Simulation summary

compound	space group	case	theory	remark	result
gaseous BiBr2	-	name: bismuth dibromide	G0W0@ωB97X-D3(BJ)//ωB97X-D3(BJ)	not checked against measurements	negative of the energy of occupied level 7 relative to vacuum, counted from the highest, degenerate levels grouped 12.4 eV; negative of the energy of occupied level 8 relative to vacuum, counted from the highest, degenerate levels grouped 18.3 eV; negative of the energy of occupied level 9 relative to vacuum, counted from the highest, degenerate levels grouped 19.2 eV; negative of the energy of occupied level 10 relative to vacuum, counted from the highest, degenerate levels grouped 23.6 eV; negative of the energy of occupied level 11 relative to vacuum, counted from the highest, degenerate levels grouped 24.2 eV
substitutional nitrogen (N_O) with additional hydrogen near the a-Al2O3/a-InGaZn4O7 heterointerface	-	6.4 Å into the amorphous InGaZn4O7 from interface 1	hybrid DFT (HSE06)	one site in one model	total spin magnetization in charge state +6 0.00 Bohr magnetons
ZrSi2	Cmcm	dissolved Mg, rich limits set by the pure elements or spontaneous vacancies, ignoring other compounds	RPBE on r2SCAN geometries	not checked against measurements	Q_int (equilibrium, Zr-rich, from the most stable site) 4.62 eV; Q_int (equilibrium, Si-rich, from the most stable site) 3.79 eV
bixbyite indium oxide	Ia-3, #206	Y substitutional on In, C2-symmetric In site, charge +2, no free-carrier scattering, 1e20 defects/cm³	PBEsol (partly with r2SCAN force constants) + T-matrix and Boltzmann transport	the same calculation in r2SCAN missed its lab check on dopants that give free carriers; the defect's scattering is probably a little low	decrease in the lattice contribution to the thermal conductivity at 300 K 16 %; Δ(1/κ) at 300 K 15 m K/kW
zinc-blende cadmium telluride	-	Ru substitutional on Cd, net spin 4 μB at charge 0 and 3 μB at charge -1	hybrid DFT (HSE06)	such energies were too low in their lab check	Eem for electron capture at q = 0 (vertical, if radiative) 0.24 eV; vertical optical transition energy for electron ionization at q = -1 0.51 eV; vertical emission energy for recombination of a valence band hole with the defect in charge state -1 1.00 eV; vertical optical ionization energy, hole to the valence band, initial charge state 0 1.27 eV
interstitial H near the interface of amorphous Al2O3 on ZnO(11-20)	-	1.9 Å into the amorphous Al2O3 from interface 1, bonded to 1 O at charge +1, bonded to 1 Al at charge -1	HISS	one site in one model; one charge is only metastable; the same calculation in HSE06 missed its lab check	energy of the +1/0 transition level relative to the valence-band edge of ZnO 6.11 eV; energy of the +1/-1 transition level relative to the valence-band edge of ZnO 4.16 eV
argutite (germanium dioxide)	-	O vacancy, net spin 1 μB at charge +1 and 0 μB at charge 0	HISS	one charge is never the lowest (negative U); such values missed their lab check	Eem for electron capture at q = +1 (vertical, if radiative) 0.34 eV; vertical optical transition energy for electron ionization at q = 0 3.33 eV; vertical emission energy for recombination of a valence band hole with the defect in charge state 0 1.71 eV; vertical optical ionization energy, hole to the valence band, initial charge state +1 4.70 eV
near-interface W_Hf in an a-HfO2/a-InGaZn4O7 stack	-	0.6 Å into the amorphous HfO2 from interface 1, at a site bonded to 5 O	HISS	one site in one model; shallow levels aren't counted	preferred charge state for a Fermi level at the valence band top of amorphous InGaZn4O7 2 e; stable charge state with the Fermi level at the conduction band minimum of a-InGaZn4O7 1 e
Ni(dmap)2 adsorbed on Ni/Si-terminated NiSi(111) precovered with 10.4 O per nm²	-	1.54 nm² cell, dmap: 1-dimethylamino-2-propoxide	rev-vdW-DF2	the surface itself rearranges; the layer rearranges into a lower form than its reference; an adsorbed state may be short-lived; the layer has a lower arrangement that the search missed; may include a further rebuilding of the surface	maximum Ni–N bond distance in the adsorbate 2.21 angstrom; maximum C–N bond distance in the adsorbate 1.49 angstrom
amorphous TiB2 with one Ti atom replaced by Zr	-	mean over sites	DFT (r2SCAN)	a learned potential made the glass	Bader partial charge of zirconium 1.52 e; V_Bader(Zr) 12.6 Å3; Zr magmom 0 Bohr magnetons; minimum interatomic distance to Zr 2.35 angstrom
the second transition state in the aqueous cleavage of the Si-Ge bond of Si(OH)2-Ge on an edge of a ten-atom cage cut from silicon and capped with H, as on a (100) face, with Si elsewhere (a cluster model of SiGe) by HF	-	3 further explicit waters, etchant at 1 mol/L, associative path; at this point: Si-Ge breaks	ωB97M-V/SMD//B3LYP-D4	-	Wiberg bond index of the Si–Ge bond to the leaving group 0.30; IAO partial charge of the central Si 1.49 e; IAO charge on the leaving Ge -0.46 e
gas-phase ligand-exchange reaction BBr3 + SiH2I2 → BBr2I + SiH2BrI	-	-	ωB97X-D3(BJ)	-	length of the first reactant's boron–bromine bond undergoing reaction 1.89 angstrom; BO_Mayer(B–Br) of the reacting bond in reactant 1 1.38; Hirshfeld charge of B in the first reactant 0.09 e; Si–I interatomic distance for the bond undergoing reaction in the second reactant 2.41 angstrom; second-reactant Mayer bond order for the Si–I bond that undergoes reaction 1.18; Hirshfeld charge on Si in the second reactant 0.24 e
the aqueous cleavage of the Si-O bond of SiF3-OSi(OH)3 (a cluster model of SiO2) by OH⁻	-	4 further explicit waters, etchant at 1 mol/L, an alternative to the lowest path found, associative path	ωB97M-V/SMD//B3LYP-D4	this method missed its lab check; the vibrations don't confirm a saddle	Gibbs free energy barrier at 25 °C (largest rise from the reactants or any preceding minimum) 67.2 kJ/mol
gas-phase ion-pair formation e⁻ + Hf(NiPr2)(OMe)3 → Hf(NiPr2)(OMe)2⁺ (rearranged) + OCH3⁻ + e⁻	-	-	B2GP-PLYP-D3(BJ)//ωB97X-D3(BJ)	not checked against measurements	reaction threshold energy from thermochemistry at 0 K 8.93 eV
the aqueous cleavage of the Sc-O bond of Sc(OH)2(H2O)-OSc(OH)2(H2O) (a cluster model of Sc2O3) by HF2⁻	-	3 further explicit waters, etchant at 1 mol/L, a path on which the metal first binds the new group	ωB97M-V/SMD//B3LYP-D4	this method missed its lab check; the metal has fewer neighbors than in many solids, so may react far more easily than its film; the metal may hold too few waters; ωB97M-V's barriers on metals are below measured ones; forms with a further bridge, which can be much lower, were left out	gas-phase electronic contribution to the activation free energy at 25 °C 64.6 kJ/mol; continuum solvation correction ΔΔG_solv to the free-energy barrier at 25 °C -10.9 kJ/mol; zero-point correction to the Gibbs free energy barrier at 25 °C -0.3 kJ/mol; thermal contribution to the activation enthalpy (excluding zero-point energy) at 25 °C -2.2 kJ/mol; −TΔS‡ at 25 °C 4.9 kJ/mol
amorphous In-Ga oxide (In:Ga = 2:1)	-	In atom (bonded to 6 O at 2.09 to 2.25 Å), defect-free, quenched sample 6	LAK on r2SCAN geometries	such values missed their lab check, which had only other elements; a learned potential made the glass	¹¹⁵In nuclear quadrupole coupling constant (C_Q) -207 MHz
Ir(CH2CHCH2)3 on the (111) surface of iridium precovered with 1.9 CH2CHCH2 species per nm²	-	1.61 nm² cell	optB88-vdW//rev-vdW-DF2	the same calculation in rev-vdW-DF2 missed its lab check on clean surfaces	E_ads (negative if bound) -1.16 eV
product complex for the gas-phase abstraction reaction Nb(CH3)3Cl2 + NH2 → Nb(CH2)(CH3)2Cl2 + NH3	-	doublet	ωB97X-D3(BJ)	-	C–H distance (bond broken in the reaction) 2.77 angstrom; Mayer bond index of the C-H bond that the reaction cleaves 0.00; N–H distance (bond formed in the reaction) 1.01 angstrom; Mayer bond order of the new N–H bond made by the reaction 0.96
a-In-Zn-O (cation ratio In:Zn = 5:1)	-	In atom (bonded to 5 O; 3.87 Å from the defect) at an O vacancy holding one H (charge +1; as H on metal; the missing O was bonded to 3 In; nearest metals In at 1.9 Å, In at 2.0 Å, In at 2.1 Å, In at 3.6 Å and In at 3.7 Å)	HSE06 on r2SCAN geometries	such values missed their lab check, which had only other elements; a learned potential made the glass; the sign means little, as η is near 1	¹¹⁵In nuclear quadrupole coupling constant (C_Q) 130 MHz
alpha-quartz silica	-	Ge substitutional on Si adjacent to a Cu interstitial, charge 0, spin 1/2, about C1 symmetry, nucleus: Cu with 2 O at 1.93 to 1.98 Å and 1 Ge at 2.33 Å, part of the defect and with the most spin	DD-PBE0 on HSE06 geometries	transition-metal guests' couplings missed their lab check; this charge is never the stable one; the orbital term is left out, and may be large	axial hyperfine parameter b of copper-63 (A∥ = a_iso + 2b) -92.8 MHz
Mo((CH3)3CNH)((CH3)3CN)N adsorbed on Mo/N-terminated β-Mo2N(001)	-	-	r2SCAN+rVV10//rev-vdW-DF2	the same calculation in rev-vdW-DF2 missed its lab check	ΔE_form (ref. Mo(s), CH4(g), NH3(g), H2(g)) 3.43 eV
bilayer of GaSe-type Ga2SeTe (Se-Ga-Ga-Te from the bottom) sliding from AbbA BccB to AbbA CaaC stacking	-	sites lettered from the bottom, anions in capitals	optB86b-vdW	not checked against measurements	lattice constant (fixed at the monolayer value) 3.935 angstrom; change in the electrostatic potential offset (upper vacuum plateau minus lower) 61.1 mV; switchable 2D polarisation (half the magnitude of the change in vertical dipole per unit area) 0.271 pC/m
amorphous indium gallium zinc oxide (In:Ga:Zn = 1:1:2 in atomic ratio) with interstitial hydrogen	-	162-atom sample no. 6	r2SCAN + transition-state theory	a learned potential made the glass; not checked against measurements	hydrogen/deuterium diffusion coefficient ratio, DH/DD, at 100 °C 2.1
wurtzite GaN	P63mc	Be on Ga's site next to P on N's site, charge 0, spin 1/2, about Cs symmetry, nucleus: Ga with 3 N at 1.92 to 1.93 Å and 1 P at 2.25 Å, 2.25 Å from the atom with the most spin	hybrid DFT (HSE06)	the isotropic part lacks core polarization	smallest-magnitude principal value of the ⁶⁹Ga hyperfine tensor -33.2 MHz; intermediate-magnitude principal value of the ⁶⁹Ga hyperfine tensor -45.7 MHz; principal value of A(⁶⁹Ga) with the greatest magnitude -46.1 MHz
hydroxylated m-HfO2(-111) with terminal and bridging OH coverages of 2.3 and 2.3 nm⁻²	-	surface O atom (bonded to H and Hf, and to Hf of the adsorbate; accepting an H bond from O; 0.1 Å above the adsorbate-free surface's top heavy atom) beside intact adsorbed Hf(OiPr)4, coverage 0.57 per nm²	r2SCAN on r2SCAN+rVV10 geometries	-	Bader atomic charge q(O) in the electronic ground state -1.31 e; atoms-in-molecules (AIM) charge on O with the core vacancy present and its charge counted -0.84 e
an extra Mg atom in hydrogenated amorphous silicon carbonitride (SiCN:H) with 21% H	-	mean over cells' lowest sites	HSE06 on r2SCAN geometries	not checked against measurements; the glass is a bond-switching model; the guest binds to a flaw of the glass in some cells; a charge between them is left out, as it didn't stay on the guest	(2+/0) charge transition level above the VBM 1.66 eV
polar orthorhombic Hf0.5Zr0.5O2 (space group Pca2_1) with 3.12% of the cations replaced by Ca and 3.12% by W	-	stress-free, one quasi-random Hf15Zr15CaWO64 cell	r2SCAN+rVV10	-	⟨Z*⟩ of Ca 2.58 e; ⟨Z*⟩ of Hf 5.27 e; ⟨Z*⟩ of Zr 5.33 e; ⟨Z*⟩ of W 6.71 e; ⟨Z*⟩ of O -2.63 e
O vacancy near an interface of the HfO2/SiO2/Si(110) stack	-	0.5 Å into the amorphous SiO2 from interface 1, the upper (110) face of Si against SiO2, total charge +1, reaction: among the atoms of Si-H-Si, a step that breaks Si-H and forms Si-Si and O-H	HISS	one path at one site in one model; a more direct path may be much lower; more than one step, with one saddle converged; not checked against measurements	activation energy of the forward reaction 1.64 eV
In-Ga-Zn oxide (amorphous, 3:2:1 metal atomic ratio)	-	O atom (bonded to 1 In, 1 Ga and 2 Zn; 3.55 Å from the defect) at an O vacancy holding two H (charge 0; as two H on metals; the missing O was bonded to 2 In, 1 Ga and 1 Zn; nearest metals Zn at 1.7 Å, Ga at 2.0 Å, In at 2.8 Å, In at 2.8 Å and In at 3.2 Å)	DFT (r2SCAN)	not checked against measurements; a learned potential made the glass; includes a lasting rearrangement of the glass; with the core hole its sign may differ	initial-state O 1s binding energy relative to the average for oxygen in the defect-free film 0.10 eV; initial-state chemical shift of the O 1s XPS binding energy from the same atom's defect-free value -0.11 eV
In-Ga-Zn oxide (amorphous, 1:4:1 metal atomic ratio)	-	O vacancy with one H 3.0 Å away (charge 0; as a hydroxyl; the missing O was bonded to 1 In and 2 Ga; the metals nearest to the vacant site are Ga at 1.4 Å, In at 1.7 Å, Ga at 1.7 Å, Ga at 3.3 Å and Ga at 3.4 Å)	DFT (r2SCAN)	not checked against measurements; a learned potential made the glass; it may ionize in a larger cell	rms EPR linewidth ΔB_rms (whole pattern, In, Ga and H hyperfine structure) 398.3 mT; root-mean-square width of the entire electron spin resonance spectrum arising from indium, gallium and hydrogen hyperfine interactions (neglecting the nucleus that broadens it most) 77.0 mT; normalized participation ratio of the spin density (~170-atom cell) 0.046
Ru adatom at a close-packed Nb(110) step	-	-	transition-state theory on RPBE with PBEsol's prefactor	the same calculation in r2SCAN+rVV10 missed its lab check on barriers; the adatom is metastable, as it's lower once it enters or rearranges the surface; the slab's magnetism may be an artefact	rate constant k(25 °C) per path for descent of the step by hopping 2.5e-12 s⁻¹; rate constant k(100 °C) per path for descent of the step by hopping 1.5e-07 s⁻¹; rate constant k(250 °C) per path for descent of the step by hopping 0.041 s⁻¹; rate constant k(400 °C) per path for descent of the step by hopping 43 s⁻¹
Pt monomer on bare InP(110)	-	including any reaction with the surface	r2SCAN+rVV10	this method missed its lab check; an atom lies within the surface; it reacts with the surface, and a lower structure may well be missing	adatom binding energy Eb, free-atom reference (positive = bound) 5.65 eV